At the PBEsol on HSE06 geometries level, a Si dangling bond (backed by three Si, a centre of the Pb family) with added Cl (charge 0; 0.2 Å into the Si from the interface; nearest its centre are Si at 1.0 Å, Cl at 1.0 Å and Si at 2.7 Å) in a stack of SiO2/Si(001) stack (structure 3) (remark: atoms' shifts narrowly missed their lab check; one small model of the interface) shows a defect-induced O 1s XPS binding energy shift in the initial-state approximation, averaged over 3 atoms located 3.8 Å from the center of the defect of -0.04 eV, a defect-induced Si 2p XPS binding energy shift in the initial-state approximation, averaged over 2 atoms located 3.9 Å from the center of the defect of -0.01 eV, a defect-induced Si 2p XPS binding energy shift in the initial-state approximation, averaged over 2 atoms located 4.0 Å from the center of the defect of 0.00 eV, a defect-induced initial-state ΔEB(O 1s) for one atom at a distance of 4.0 Å from the defect center of -0.01 eV, a defect-induced initial-state ΔEB(O 1s) for one atom at a distance of 4.3 Å from the defect center of -0.01 eV and a defect-induced initial-state ΔEB(Si 2p) for one atom at a distance of 4.6 Å from the defect center of -0.02 eV.

According to PBEsol on HSE06 geometries, interstitial C (charge +2; 1.4 Å into the amorphous SiO2 from the interface at the Si face (0001) of 4H-SiC; nearest its centre are C at 0.0 Å, H at 1.1 Å and O at 1.2 Å) in a stack of SiO2 on the {0001} faces of 4H-SiC (remark: atoms' shifts narrowly missed their lab check; one small model of the interface; a bond of the stack has broken) has a defect-induced O 1s core-level binding energy shift (initial-state approximation, single atom at 3.5 Å from the defect centre, lower-valued of 2 groups there) of 0.88 eV, a defect-induced O 1s XPS binding energy shift in the initial-state approximation for the one atom of the higher-valued of 2 types located 3.5 Å from the center of the defect of 1.14 eV and a defect-induced initial-state ΔEB(C 1s) for one atom at a distance of 3.6 Å from the defect center of 1.03 eV.

According to PBEsol on HSE06 geometries, an O vacancy (charge +2; 2.9 Å into the amorphous Al2O3 from the interface at the N face (000-1) of Al0.25Ga0.75N; nearest its centre are Al at 2.2 Å, O at 2.2 Å and Al at 2.3 Å) in a stack of Al2O3-on-Al0.25Ga0.75N heterostructure with (0001) substrate orientation (remark: atoms' shifts narrowly missed their lab check; one small model of the interface; the glass has partly ordered; includes a wider rearrangement of the stack; atoms move off their sites) has a defect-induced O 1s XPS binding energy shift in the initial-state approximation, averaged over 2 atoms located 2.9 Å from the center of the defect of 0.77 eV, a defect-induced initial-state ΔEB(O 1s) for one atom at a distance of 3.0 Å from the defect center of -0.52 eV, a defect-induced O 1s core-level binding energy shift (initial-state approximation, single atom at 3.1 Å from the defect centre, lower-valued of 2 groups there) of 0.42 eV, a defect-induced O 1s XPS binding energy shift in the initial-state approximation for the one atom of the higher-valued of 2 types located 3.1 Å from the center of the defect of 0.73 eV, a defect-induced initial-state ΔEB(O 1s) for one atom at a distance of 3.2 Å from the defect center of 0.55 eV and a defect-induced initial-state ΔEB(O 1s) for one atom at a distance of 3.3 Å from the defect center of 0.45 eV.

According to PBEsol on HSE06 geometries, a Ge dangling bond (backed by two O and one Ge) (charge -1; 1.5 Å into the amorphous GeO2 from the interface; nearest its centre are Ge at 0.0 Å, O at 1.8 Å and O at 1.8 Å) in a stack of GeO2/Ge(001) stack (structure 2) (remark: atoms' shifts narrowly missed their lab check; one small model of the interface) has a defect-induced O 1s XPS binding energy shift in the initial-state approximation for the one atom of the higher-valued of 2 types located 3.8 Å from the center of the defect of -0.20 eV, a defect-induced Ge 2p core-level binding energy shift (initial-state approximation, single atom at 3.8 Å from the defect centre, lower-valued of 2 groups there) of -0.27 eV, a defect-induced Ge 2p XPS binding energy shift in the initial-state approximation for the one atom of the higher-valued of 2 types located 3.8 Å from the center of the defect of -0.18 eV and a defect-induced initial-state ΔEB(O 1s) for one atom at a distance of 3.9 Å from the defect center of -0.21 eV.

At the PBEsol on HSE06 geometries level, interstitial H (charge -1; 1.3 Å into the amorphous SiO2 from the interface; nearest its centre are H at 0.0 Å, Si at 1.4 Å and O at 2.2 Å) in a stack of monoclinic HfO2(001) on amorphous SiO2 (remark: atoms' shifts narrowly missed their lab check; one small model of the interface) shows a defect-induced initial-state ΔEB(O 1s) for one atom at a distance of 3.3 Å from the defect center of -0.28 eV, a defect-induced O 1s core-level binding energy shift (initial-state approximation, single atom at 3.4 Å from the defect centre, lower-valued of 2 groups there) of -0.35 eV, a defect-induced O 1s XPS binding energy shift in the initial-state approximation for the one atom of the higher-valued of 2 types located 3.4 Å from the center of the defect of -0.10 eV and a defect-induced initial-state ΔEB(O 1s) for one atom at a distance of 3.5 Å from the defect center of -0.81 eV.

At the PBEsol on r2SCAN geometries level, N on O's site (1.7 Å into the monoclinic HfO2(010) from the electrode's outer plane; nearest its centre are N at 0.0 Å, W at 2.0 Å and W at 2.1 Å) in a stack of monoclinic HfO2(010) between W(110) electrodes with 5.6 more O per nm² (remark: atoms' shifts narrowly missed their lab check; one small model of the interface) shows an initial-state O 1s core-level shift (CLS) in binding energy due to the defect for a single atom at 2.9 Å from its centre (2nd highest in value of 3 inequivalent sites there) of -0.01 eV, an initial-state O 1s BE shift due to the defect for the atom with the highest of 3 distinct values 2.9 Å from its center of 0.06 eV, a defect-induced initial-state ΔEB(W 4f) for one atom at a distance of 3.1 Å from the defect center of 0.08 eV, a defect-induced initial-state ΔEB(W 4f) for one atom at a distance of 3.3 Å from the defect center of 0.02 eV, a defect-induced initial-state ΔEB(O 1s) for one atom at a distance of 3.5 Å from the defect center of -0.08 eV and a defect-induced initial-state ΔEB(W 4f) for one atom at a distance of 3.7 Å from the defect center of -0.02 eV.

According to PBEsol on HSE06 geometries, interstitial H (charge -1; 1.1 Å into the orthorhombic Hf0.5Zr0.5O2 from the interface; nearest its centre are H at 0.0 Å, Zr at 2.0 Å and Hf at 2.0 Å) in a stack of orthorhombic Hf0.5Zr0.5O2(100) on amorphous SiO2 (remark: atoms' shifts narrowly missed their lab check; one small model of the interface; the alloy is an ordered stand-in) has a defect-induced O 1s XPS binding energy shift in the initial-state approximation for the one atom of the higher-valued of 2 types located 2.5 Å from the center of the defect of -0.04 eV, a defect-induced initial-state ΔEB(O 1s) for one atom at a distance of 2.6 Å from the defect center of -0.17 eV, a defect-induced initial-state ΔEB(Zr 3d) for one atom at a distance of 2.7 Å from the defect center of -0.22 eV, a defect-induced initial-state ΔEB(O 1s) for one atom at a distance of 2.8 Å from the defect center of -0.27 eV, a defect-induced initial-state ΔEB(O 1s) for one atom at a distance of 2.9 Å from the defect center of -0.19 eV and a defect-induced initial-state ΔEB(Hf 4f) for one atom at a distance of 3.0 Å from the defect center of -0.19 eV.

According to PBEsol on HSE06 geometries, an O vacancy with added 2 H (charge +4; 0.3 Å into the amorphous InGaZn4O7 from the interface; nearest its centre are O at 0.6 Å, H at 1.5 Å and Zn at 1.8 Å) in a stack of Al2O3 on InGaZn4O7 (both amorphous) (remark: atoms' shifts narrowly missed their lab check; one small model of the interface; includes a wider rearrangement of the stack; atoms move off their sites; the passivant doesn't stay bonded at the defect) has a defect-induced initial-state ΔEB(O 1s) for one atom at a distance of 0.6 Å from the defect center of 2.42 eV, a defect-induced initial-state ΔEB(Zn 2p) for one atom at a distance of 1.8 Å from the defect center of 1.38 eV, a defect-induced initial-state ΔEB(Al 2p) for one atom at a distance of 2.1 Å from the defect center of 1.42 eV, a defect-induced initial-state ΔEB(O 1s) for one atom at a distance of 2.4 Å from the defect center of 1.07 eV, a defect-induced initial-state ΔEB(O 1s) for one atom at a distance of 3.1 Å from the defect center of 1.27 eV and a defect-induced initial-state ΔEB(In 3d) for one atom at a distance of 3.2 Å from the defect center of 0.85 eV.

According to PBEsol on HSE06 geometries, an O vacancy with added H (charge +3; 0.4 Å into the amorphous InGaZnO4 from the interface; nearest its centre are H at 0.0 Å, O at 1.0 Å and O at 1.8 Å) in a stack of model 2 of an amorphous SiO2 film on amorphous InGaZnO4 (remark: atoms' shifts narrowly missed their lab check; one small model of the interface; includes a wider rearrangement of the stack; atoms move off their sites; the passivant doesn't stay bonded at the defect) has a defect-induced initial-state ΔEB(O 1s) for one atom at a distance of 1.0 Å from the defect center of 1.93 eV, a defect-induced initial-state ΔEB(O 1s) for one atom at a distance of 1.8 Å from the defect center of 1.29 eV, a defect-induced initial-state ΔEB(Si 2p) for one atom at a distance of 2.2 Å from the defect center of 1.03 eV, a defect-induced initial-state ΔEB(O 1s) for one atom at a distance of 2.6 Å from the defect center of 0.80 eV, a defect-induced initial-state ΔEB(In 3d) for one atom at a distance of 2.7 Å from the defect center of 1.43 eV and a defect-induced In 3d XPS binding energy shift in the initial-state approximation, averaged over 2 atoms located 3.0 Å from the center of the defect of 0.71 eV.

At the PBEsol on HSE06 geometries level, interstitial H (charge -1; 1.4 Å into the Si from the interface; nearest its centre are H at 0.0 Å, Si at 1.6 Å and O at 2.3 Å) in a stack of Si4O5N2/Si(001) interface (remark: atoms' shifts narrowly missed their lab check; one small model of the interface) shows a defect-induced initial-state ΔEB(O 1s) for one atom at a distance of 3.5 Å from the defect center of -0.49 eV, a defect-induced initial-state ΔEB(O 1s) for one atom at a distance of 3.6 Å from the defect center of -0.29 eV, a defect-induced N 1s core-level binding energy shift (initial-state approximation, single atom at 4.2 Å from the defect centre, lower-valued of 2 groups there) of -0.46 eV and a defect-induced N 1s XPS binding energy shift in the initial-state approximation for the one atom of the higher-valued of 2 types located 4.2 Å from the center of the defect of -0.33 eV.

According to PBEsol on HSE06 geometries, a Si dangling bond (backed by three Si) (charge +1; 1.0 Å into the Si from the Si/SiO2 interface at the channel's upper face; nearest its centre are Si at 0.0 Å, Si at 2.3 Å and Si at 2.3 Å) in a stack of HfO2/SiO2/Si(001) stack with Al doping in the dielectric (remark: atoms' shifts narrowly missed their lab check; one small model of the interface) has a defect-induced O 1s core-level binding energy shift (initial-state approximation, single atom at 4.1 Å from the defect centre, lower-valued of 2 groups there) of 0.09 eV, a defect-induced O 1s XPS binding energy shift in the initial-state approximation for the one atom of the higher-valued of 2 types located 4.1 Å from the center of the defect of 0.32 eV and a defect-induced initial-state ΔEB(O 1s) for one atom at a distance of 4.2 Å from the defect center of 0.30 eV.

At the PBEsol on r2SCAN geometries level, interstitial B (1.6 Å into the orthorhombic Hf0.5Zr0.5O2 from the electrode's outer plane that the polarization points towards; nearest its centre are B at 0.0 Å, O at 1.5 Å and Ti at 2.2 Å) in a stack of TiN(111)/o-Hf0.5Zr0.5O2/TiN(111) capacitor with 5.6 excess O atoms/nm² (remark: atoms' shifts narrowly missed their lab check; one small model of the interface; the oxide has a head-to-head domain wall; includes a wider rearrangement of the stack; atoms move off their sites) shows a defect-induced initial-state ΔEB(O 1s) for one atom at a distance of 2.8 Å from the defect center of 0.19 eV, a defect-induced initial-state ΔEB(Hf 4f) for one atom at a distance of 2.8 Å from the defect center of 0.17 eV, a defect-induced initial-state ΔEB(O 1s) for one atom at a distance of 3.0 Å from the defect center of 0.01 eV, a defect-induced O 1s core-level binding energy shift (initial-state approximation, single atom at 3.1 Å from the defect centre, lower-valued of 2 groups there) of -0.26 eV, a defect-induced O 1s XPS binding energy shift in the initial-state approximation for the one atom of the higher-valued of 2 types located 3.1 Å from the center of the defect of 0.11 eV and a defect-induced initial-state ΔEB(N 1s) for one atom at a distance of 3.1 Å from the defect center of -0.08 eV.

According to PBEsol on HSE06 geometries, an O vacancy with added N (charge -1; 6.2 Å into the amorphous InGa3Zn2O8 from the interface; nearest its centre are N at 0.0 Å, Ga at 1.9 Å and Ga at 1.9 Å) in a stack of HfO2 on InGa3Zn2O8 (both amorphous) (remark: atoms' shifts narrowly missed their lab check; one small model of the interface; includes a wider rearrangement of the stack) has an initial-state O 1s BE shift due to the defect for the atom with the highest of 5 distinct values 3.2 Å from its center of 0.08 eV, a defect-induced O 1s core-level binding energy shift (initial-state approximation, single atom at 3.3 Å from the defect centre, lower-valued of 2 groups there) of -0.33 eV, a defect-induced O 1s XPS binding energy shift in the initial-state approximation for the one atom of the higher-valued of 2 types located 3.3 Å from the center of the defect of -0.16 eV and a defect-induced initial-state ΔEB(Zn 2p) for one atom at a distance of 3.3 Å from the defect center of -0.20 eV.

At the PBEsol on HSE06 geometries level, an O vacancy (charge +2; 4.2 Å into the amorphous HfO2 from the interface; nearest its centre are O at 0.1 Å, Hf at 2.0 Å and Hf at 2.1 Å) in a stack of HfO2/Si(001) interface (remark: atoms' shifts narrowly missed their lab check; one small model of the interface; includes a wider rearrangement of the stack; atoms move off their sites; the defect has rebonded away from its first site; not converged with the cell's size) shows a defect-induced initial-state ΔEB(O 1s) for one atom at a distance of 0.1 Å from the defect center of 0.38 eV, a defect-induced initial-state ΔEB(Hf 4f) for one atom at a distance of 2.0 Å from the defect center of 0.48 eV, a defect-induced initial-state ΔEB(Hf 4f) for one atom at a distance of 2.1 Å from the defect center of 0.36 eV, a defect-induced initial-state ΔEB(Hf 4f) for one atom at a distance of 2.2 Å from the defect center of 0.44 eV, a defect-induced O 1s core-level binding energy shift (initial-state approximation, single atom at 2.7 Å from the defect centre, lower-valued of 2 groups there) of 0.41 eV and a defect-induced O 1s XPS binding energy shift in the initial-state approximation for the one atom of the higher-valued of 2 types located 2.7 Å from the center of the defect of 0.84 eV.

At the PBEsol on HSE06+D3(BJ) geometries level, an O dangling bond (backed by two Hf) (charge -1; 1.2 Å into the amorphous HfO2 from the interface; nearest its centre are O at 0.0 Å, Hf at 1.9 Å and Hf at 2.0 Å) in a stack of amorphous HfO2 on monolayer WS2 (remark: atoms' shifts narrowly missed their lab check; one small model of the interface) shows a defect-induced initial-state ΔEB(O 1s) for one atom at a distance of 3.8 Å from the defect center of -0.37 eV, a defect-induced initial-state ΔEB(O 1s) for one atom at a distance of 3.9 Å from the defect center of -0.14 eV and a defect-induced initial-state ΔEB(Hf 4f) for one atom at a distance of 4.0 Å from the defect center of -0.19 eV.

According to PBEsol on r2SCAN geometries, H on O's site (2.6 Å into the amorphous HfO2 from the electrode's outer plane; nearest its centre are H at 0.0 Å, O at 1.0 Å and O at 1.9 Å) in a stack of sandwich of non-crystalline HfO2 between TiN(001) slabs (oxygen content raised by 5.2 atoms per nm²) (remark: atoms' shifts narrowly missed their lab check; one small model of the interface; the stack has a lower, rebuilt form; atoms move off their sites) has a defect-induced initial-state ΔEB(O 1s) for one atom at a distance of 1.0 Å from the defect center of 0.94 eV, a defect-induced initial-state ΔEB(O 1s) for one atom at a distance of 1.9 Å from the defect center of 0.27 eV, a defect-induced initial-state ΔEB(O 1s) for one atom at a distance of 2.6 Å from the defect center of 0.12 eV, a defect-induced Hf 4f core-level binding energy shift (initial-state approximation, single atom at 2.7 Å from the defect centre, lower-valued of 2 groups there) of 0.09 eV, a defect-induced Hf 4f XPS binding energy shift in the initial-state approximation for the one atom of the higher-valued of 2 types located 2.7 Å from the center of the defect of 0.23 eV and a defect-induced initial-state ΔEB(Ti 2p) for one atom at a distance of 2.7 Å from the defect center of 0.07 eV.

According to PBEsol on HSE06 geometries, interstitial H (charge +1; 1.9 Å into the amorphous Al2O3 from the interface; nearest its centre are H at 0.0 Å, O at 1.0 Å and O at 2.3 Å) in a stack of HfO2 on Al2O3 (both amorphous) (remark: atoms' shifts narrowly missed their lab check; one small model of the interface) has a defect-induced O 1s XPS binding energy shift in the initial-state approximation for the one atom of the higher-valued of 2 types located 3.3 Å from the center of the defect of 0.76 eV, a defect-induced initial-state ΔEB(Hf 4f) for one atom at a distance of 3.4 Å from the defect center of 0.21 eV and a defect-induced initial-state ΔEB(O 1s) for one atom at a distance of 3.4 Å from the defect center of 0.17 eV.

According to PBEsol on HSE06 geometries, interstitial H (charge +1; 0.2 Å into the amorphous HfO2 from the interface; nearest its centre are H at 0.0 Å, O at 1.0 Å and O at 2.1 Å) in a stack of amorphous HfO2 on amorphous In3GaZn2O8 (remark: atoms' shifts narrowly missed their lab check; one small model of the interface) has a defect-induced initial-state ΔEB(O 1s) for one atom at a distance of 1.0 Å from the defect center of 1.47 eV, a defect-induced initial-state ΔEB(O 1s) for one atom at a distance of 2.1 Å from the defect center of 0.14 eV, a defect-induced initial-state ΔEB(Hf 4f) for one atom at a distance of 2.5 Å from the defect center of 0.37 eV, a defect-induced initial-state ΔEB(Zn 2p) for one atom at a distance of 2.5 Å from the defect center of 0.20 eV, a defect-induced initial-state ΔEB(O 1s) for one atom at a distance of 2.6 Å from the defect center of 0.15 eV and a defect-induced initial-state ΔEB(In 3d) for one atom at a distance of 2.7 Å from the defect center of 0.12 eV.

At the PBEsol on HSE06 geometries level, an O vacancy (charge +2; 4.5 Å into the amorphous Al2O3 from the interface; nearest its centre are O at 1.6 Å, Al at 2.1 Å and Al at 2.2 Å) in a stack of Al2O3-covered, cation-terminated In0.5Ga0.5As(001) (remark: atoms' shifts narrowly missed their lab check; one small model of the interface; the alloy is an ordered stand-in) shows a defect-induced O 1s core-level binding energy shift (initial-state approximation, single atom at 3.1 Å from the defect centre, lower-valued of 2 groups there) of 0.80 eV, a defect-induced O 1s XPS binding energy shift in the initial-state approximation for the one atom of the higher-valued of 2 types located 3.1 Å from the center of the defect of 0.94 eV, a defect-induced initial-state ΔEB(O 1s) for one atom at a distance of 3.2 Å from the defect center of 0.72 eV, a defect-induced initial-state ΔEB(Al 2p) for one atom at a distance of 3.3 Å from the defect center of 0.74 eV and a defect-induced initial-state ΔEB(O 1s) for one atom at a distance of 3.3 Å from the defect center of 0.40 eV.

According to PBEsol on r2SCAN geometries, an O vacancy (4.5 Å into the amorphous HfO2 from the electrode's outer plane; nearest its centre are Hf at 2.0 Å, Hf at 2.1 Å and Hf at 2.1 Å) in a stack of amorphous HfO2/amorphous SiO2 stack sandwiched between TiN(001) electrodes with 1.7 additional oxygen atoms/nm² (remark: atoms' shifts narrowly missed their lab check; one small model of the interface; a lower structure may be missing) has a defect-induced initial-state ΔEB(O 1s) for one atom at a distance of 3.4 Å from the defect center of -0.01 eV, a defect-induced initial-state ΔEB(O 1s) for one atom at a distance of 3.5 Å from the defect center of -0.04 eV, a defect-induced initial-state ΔEB(Hf 4f) for one atom at a distance of 3.6 Å from the defect center of 0.04 eV, a defect-induced initial-state ΔEB(Hf 4f) for one atom at a distance of 3.7 Å from the defect center of -0.04 eV and a defect-induced initial-state ΔEB(Hf 4f) for one atom at a distance of 3.8 Å from the defect center of -0.04 eV.

According to PBEsol on HSE06+D3(BJ) geometries, an O dangling bond (backed by one Al) (charge +1; 0.2 Å into the amorphous Al2O3 from the interface; nearest its centre are O at 0.0 Å, S at 1.5 Å and Al at 1.9 Å) in a stack of amorphous Al2O3 on monolayer MoS2 (remark: atoms' shifts narrowly missed their lab check; one small model of the interface; atoms move off their sites) has a defect-induced initial-state ΔEB(O 1s) for one atom at a distance of 0.0 Å from the defect center of 2.09 eV, a defect-induced initial-state ΔEB(S 2p) for one atom at a distance of 1.5 Å from the defect center of 2.49 eV, a defect-induced initial-state ΔEB(Al 2p) for one atom at a distance of 1.9 Å from the defect center of 1.00 eV, a defect-induced initial-state ΔEB(O 1s) for one atom at a distance of 2.6 Å from the defect center of -0.09 eV, a defect-induced initial-state ΔEB(O 1s) for one atom at a distance of 2.8 Å from the defect center of 0.43 eV and a defect-induced initial-state ΔEB(O 1s) for one atom at a distance of 3.0 Å from the defect center of -0.06 eV.

At the PBEsol on HSE06 geometries level, an O vacancy with added F (charge +1; 2.3 Å into the amorphous Al2O3 from the interface; nearest its centre are F at 0.0 Å, Al at 1.7 Å and In at 2.3 Å) in a stack of Al2O3 on InGaZnO4 (both amorphous) (remark: atoms' shifts narrowly missed their lab check; one small model of the interface) shows a defect-induced O 1s XPS binding energy shift in the initial-state approximation, averaged over 2 atoms located 3.5 Å from the center of the defect of 0.29 eV and a defect-induced initial-state ΔEB(O 1s) for one atom at a distance of 3.6 Å from the defect center of 0.43 eV.

At the PBEsol on r2SCAN geometries level, an O vacancy (2.0 Å into the monoclinic ZrO2(010) from the electrode's outer plane; nearest its centre are O at 1.1 Å, Ti at 2.0 Å and O at 2.1 Å) in a stack of (010)-oriented monoclinic ZrO2 between two (001)-oriented TiN electrodes with O added at an areal density of 5.5 nm⁻² (remark: atoms' shifts narrowly missed their lab check; one small model of the interface; includes a wider rearrangement of the stack; atoms move off their sites; the defect has rebonded away from its first site) shows a defect-induced initial-state ΔEB(O 1s) for one atom at a distance of 1.1 Å from the defect center of 0.26 eV, a defect-induced initial-state ΔEB(Ti 2p) for one atom at a distance of 2.0 Å from the defect center of -0.08 eV, a defect-induced initial-state ΔEB(O 1s) for one atom at a distance of 2.1 Å from the defect center of -0.27 eV, a defect-induced initial-state ΔEB(Zr 3d) for one atom at a distance of 2.3 Å from the defect center of 0.24 eV, a defect-induced O 1s core-level binding energy shift (initial-state approximation, single atom at 2.5 Å from the defect centre, lower-valued of 2 groups there) of -0.18 eV and a defect-induced O 1s XPS binding energy shift in the initial-state approximation for the one atom of the higher-valued of 2 types located 2.5 Å from the center of the defect of 0.20 eV.